Simulation summary

[M06] AlTlPAs (#8), at the lattice parameters of InAlPAs: calculated band gap = 1.72 eV
[rVV10] Pd₂Se₃ (#166): formation energy = -0.22 eV/atom
[B1WC] Cd₃MgSeTe₃ (#160): calculated smallest direct gap = 1.673 eV
[HSE] W₂Zr₃ (#139): density of states within about 0.2 eV of the Fermi level = 0.891 states/eV per atom
[r²SCAN] Fe2Cr3O12 (P21/c) (remark: not the ground state): lowest optical phonon at the zone centre (negative if imaginary) = 55.83 cm⁻¹
[HSE] Al₇As₃Bi₄ (#160): calculated band gap = 0.24 eV
[HSE] tungsten(IV) telluride (#187): calculated band gap = 1.38 eV [expt.: WTe2 (1T'): band gap 0.06 eV (monolayer, film, epitaxial, approximate, spin-orbit gap, STS and ARPES)]
[LDA] C₆H₅ClN₂ (#2) (remark: doubtful): electron effective mass = 7.48 m_e
[TPSS] TiZrS₄ (#12): calculated smallest direct gap = 0.975 eV
[r²SCAN+D3(BJ)] HP1-silicon(IV) sulfide (#14): electron effective mass = 0.56 m_e
[r²SCAN] Ba2IrCuCd4 (Amm2): volume = 25.9 Å³/atom
[rMGGAC] C₇H₈N₄S (#4): hole mass (harmonic mean over directions) = 3.702 m_e
[r²SCAN] Co₂TiAs₂ (#164), under uniaxial strain of +1% in the [11̄00] direction: lattice constant a = 3.802 Å, lattice constant c = 5.851 Å, density = 7.207 g/cm³, mean distance to the nearest neighbour = 2.338 Å, shortest distance from Ti to its first shell of neighbours = 2.637 Å, longest distance from Ti to its first shell of neighbours = 2.652 Å
[optB88-vdW] HfCoGa2 (Cmcm): calculated band gap = 0.00 eV
[r²SCAN] BaPtBiO6 (P312): volume = 16.5 Å³/atom
[GGA-PBEsol] Al₂AgTe₄ (#111) (remark: without LO-TO splitting): highest zone-center phonon = 346 cm-1
[PET-MAD-S 1.6 (machine-learned potential)] Be₃Zn₄Se₃Te₄ (#160): bulk modulus = 56 GPa
[r²SCAN] wolframite-type indium orthoniobate, under uniaxial strain of +0.5% in the [010] direction (remark: doubtful): hole mass (harmonic mean over directions) = 1.991 m_e
[PBEsol+DMFT] Sn₂In₃Ni₄Sb (#156), biaxially strained by -2.4% in the (0001) plane: largest lasting moment of a d shell in the paramagnet = 0.031 μB, largest instantaneous moment of a d shell = 0.961 μB, mass enhancement of the quasiparticles = 1.161
[HSE] ZrPbN₂ (#166), at the lattice parameters of CaZrN₂: calculated smallest direct gap = 1.776 eV, shear modulus (Hill average) = 128.5 GPa, Young's modulus (Hill average) = 330.2 GPa, elastic constant C11 = 414.5 GPa, elastic constant C12 = 139.1 GPa, elastic constant C13 = 190.3 GPa
[HSE] SnHgCu₂S₃Te (#8), sheared by +1.8% between the [001] and [010] axes (remark: doubtful): calculated smallest direct gap = 0.525 eV
[GGA-PBEsol] Sn₅Hf₃C₄S₂O₂ (#6): volume = 16.0 Å³/atom
[vdW-DF-cx] Nb4O5 (P42/nmc), +2.4% biaxial strain in the (100) plane: density of states within about 0.4 eV of the Fermi level = 0.373 states/eV per atom
[r²SCAN] Ge2Bi2S5, sheet, on the lattice of Ge2Bi2Se5: calculated band gap = 0.56 eV